When the Ti-Mn-Fe compound TiMnFe (Imma) is calculated with r2SCAN, the wavelength of the reflectance dip is 400 nm and the reflectance at the local minimum of the reflection spectrum is 48 %.

When Na3Co2MnO6 (C2/m) is calculated with r2SCAN+U, the magnetic moment is 0.0 μB/atom.

We ran r2SCAN on the lanthanum silver carbide La4Ag2C (C2/m) and found that its average atomic basin volume of lanthanum from Bader analysis is 27.6 Å^3, its average atomic basin volume of silver from Bader analysis is 33.1 Å^3 and its average atomic basin volume of carbon from Bader analysis is 18.6 Å^3.

When the europium magnesium fluoride EuMgF4 (Cmcm) is calculated with r2SCAN, the magnetization is 1.01 T.

When CaNiP2O7 (P-1) is calculated with HSE06, the magnitude of the largest Ni magnetic moment within atomic spheres is 1.76 μB.

When the nickel ruthenium zinc carbide Ni2RuZnC (P4/mmm) is calculated with r2SCAN, the reflectivity (450 nm) is 42 %, the reflectivity (550 nm) is 58 %, the reflectivity (633 nm) is 59 % and the reflectivity (650 nm) is 59 %.

We ran r2SCAN on Cu2ZrTeSe2 (C2/m) and found that its hole mass along the b-axis is 0.12 m₀, its m* of holes at 6° from the c-axis is 0.58 m₀ and its hole mass 6° off the bc-plane normal is 2.7 m₀.

When SrPt3Si2 (P63/mmc) is calculated with r2SCAN, the wavelength of the reflectance dip is 420 nm and the reflectance at the local minimum of the reflection spectrum is 35 %.

When Rb8O5 (C2/m) is calculated with r2SCAN+rVV10, the occupation n_4p per Rb atom is 6.0, the centroid of the occupied Rb 4p PDOS (E_F = 0) is -10.75 eV, the occupation n_2p per O atom is 5.2 and the centroid of the occupied O 2p PDOS (E_F = 0) is -0.89 eV.

We ran r2SCAN on the Y-Zr-Co compound Y5Zr4Co4 (I4/m) and found that its average volume per atom is 22 Å³/atom.

We ran r2SCAN+rVV10 on the potassium thallium selenide KTlSe (P2_1/m) and found that its average atomic basin volume of potassium from Bader analysis is 22.4 Å^3, its average atomic basin volume of thallium from Bader analysis is 37.0 Å^3 and its average atomic basin volume of selenium from Bader analysis is 41.3 Å^3.

When C13H13BrO3 (Cc) is calculated with r2SCAN+rVV10, the average Bader charge of C is 0.21 e, the average Bader charge of H is 0.06 e, the average Bader charge of O is -1.17 e and the average Bader charge of Br is -0.10 e.

When the tantalum iron silicide TaFeSi (Pnma) is calculated with r2SCAN, the average volume per atom is 14 Å³/atom.

When TeSe2 (P2) is calculated with HSE06, the calculated min. direct gap is 1.03 eV, the calculated E_gap with SO coupling is 0.72 eV and the calculated minimum direct band gap with spin-orbit coupling is 0.85 eV.

We ran r2SCAN on Ca2AgGe2Si (Fmmm) and found that its interband contribution to ε_2 at 0.5 eV is 13, its interband contribution to ε_2 at 0.75 eV is 20, its interband contribution to ε_2 at 1 eV is 17, its interband contribution to ε_2 at 1.25 eV is 11, its interband contribution to ε_2 at 1.5 eV is 7.7 and its interband contribution to ε_2 at 2 eV is 14.

We ran r2SCAN on the Pt-Zn-Ga compound Pt4Zn7Ga (P-1) and found that its average volume per atom is 15 Å³/atom.

We ran r2SCAN on the Y-Sc-Al compound Y2ScAl6 (P6/mmm) (remark: metallic, and in good metals electrons carry most of the heat) and found that its carrier thermal conductivity LσT at room temperature calculated with PBEsol is 40 W/(m K), its bulk-to-shear modulus ratio is 1.20, its longitudinal speed of sound is 6.96 km/s, its speed of sound (transverse waves) is 4.37 km/s, its average acoustic velocity is 4.81 km/s, its θ_Debye is 527 K and its minimum lattice contribution to the thermal conductivity is 1.2 W/(m K).

We ran r2SCAN on the Sr-Pt-Zn-Al compound SrPt2ZnAl (I-4m2) and found that its average Bader charge of Sr is 1.42 e, its average Bader charge of Pt is -1.83 e, its average Bader charge of Zn is 0.40 e and its average Bader charge of Al is 1.84 e.

When the thallium vanadium chloride Tl2VCl4 (I4/mmm) is calculated with HSE06, the calculated min. direct gap is 3.39 eV and the calculated E_gap with SO coupling is 3.14 eV.

We ran r2SCAN on the Fe-Rh compound Fe3Rh13 (Amm2) and found that its DOS at E_F is 1.03 per eV per atom.

When the Mg-Pd-Au compound Mg2PdAu (Fm-3m) is calculated with r2SCAN, the interband contribution to ε_2 at 3 eV is 6.0 and the interband contribution to ε_2 at 5 eV is 2.7.

We ran r2SCAN on HfAsS (Immm) and found that its DOS at E_F is 0.17 per eV per atom.

We ran r2SCAN+U on the strontium mercury nickel fluoride SrHgNiF6 (P-31c) and found that its opposite-spin valence band edge below the VBM is 0.10 eV and its spin splitting between the conduction band edges is 0.04 eV.

When Na3Tl3CaBr8 (R-3m) is calculated with r2SCAN+rVV10 shifted to the HSE06 gap, the static index of refraction (electronic only) is 1.89, the electronic contribution to the dielectric constant is 3.59, the 589 nm refractive index is 1.95, the birefringence in the long-wavelength limit is 0.073, the Δn at 589 nm is 0.084 and the constringence is 22.

When the 189Os Mössbauer spectrum of U2OsC2 (I4/mmm) is calculated with r2SCAN, the isomer shift δ at the Os site referred to the iridium-189 source is -0.92 mm/s.

When the potassium scandium zirconium telluride K2Sc2ZrTe6 (C2/m) is calculated with r2SCAN shifted to the HSE06 gap + spin-orbit coupling, the calculated offset of the absorption onset above the band gap is 0.50 eV, the E_onset (direct absorption, α = 10/μm) is 1.80 eV, the α at 589 nm (direct transitions only) is 24 per μm and the photovoltaic efficiency limit of a 0.5 μm film from direct optical transitions is 14.7 %.

We ran r2SCAN on the Sc-Mg-Zn compound Sc2MgZn8 (Immm) and found that its average volume per atom is 17 Å³/atom.

We ran r2SCAN+rVV10 shifted to the HSE06 gap on RbPuH2Br8 (P-1) and found that its principal refractive index at 589 nm (46° from a) is 2.05, its 589 nm refractive index for polarization 44° off the c-axis is 2.06 and its refractive index for 589 nm light polarised at an angle of 45° to the b-axis is 2.48.

We ran r2SCAN+rVV10 on CaBi3O4Br3 (I4mm) and found that its m_h* (ab plane) is 3.5 m₀ and its hole eff. mass (c direction) is 44 m₀.

When the Ba-Sr-Al-Sn compound Ba2SrAl2Sn2 (Immm) is calculated with r2SCAN, the incompressibility is 34 GPa.

We ran r2SCAN+U on the lithium plutonium fluoride LiPu4F10 (P-1) and found that its magnetization is 1.13 T and its spin polarization at E_F is 100 %.

When the strontium holmium copper oxide SrHo2CuO5 (Pnma) is calculated with r2SCAN+U, the mean-field transition temperature T_MF without 4f moments is 28 K, the Curie-Weiss temperature Θ_CW (4f moments not included) is -31 K, the magnon bandwidth is 15 meV, the maximum magnon velocity is 12 km/s and the magnon velocity (minimum) is 1.4 km/s.